Calculated properties

trigonal CsK5As2 in P3m1, using the CsK5P2 cell parameters by PBEsol → elastic stiffness coefficient c44 5.51 GPa, Poisson's ratio (Hill) 0.318, longitudinal sound velocity v_l (polycrystalline) 3.154 km/s, shear sound speed (polycrystalline) 1.631 km/s, θ_D^el 164.8 K
Cd2Sc3AlO8 in R-3m by SevenNet-l3i5 (machine-learned potential) → elastic stiffness coefficient c44 48.14 GPa, Poisson's ratio (Hill) 0.329, longitudinal sound velocity v_l (polycrystalline) 6.711 km/s, shear sound speed (polycrystalline) 3.391 km/s, θ_D^el 484.6 K
tetragonal TiRu2Pt in P4/mmm by PET-OMat-S (machine-learned potential) → elastic stiffness coefficient c44 164.2 GPa, Poisson's ratio (Hill) 0.281, longitudinal sound velocity v_l (polycrystalline) 5.612 km/s, shear sound speed (polycrystalline) 3.099 km/s, θ_D^el 421.3 K
tetragonal Ta3Ir4Al in P4/mmm by MACE-MPA-0 (machine-learned potential) → elastic stiffness coefficient c44 113.5 GPa, Poisson's ratio (Hill) 0.318, longitudinal sound velocity v_l (polycrystalline) 4.926 km/s, shear sound speed (polycrystalline) 2.544 km/s, θ_D^el 340.0 K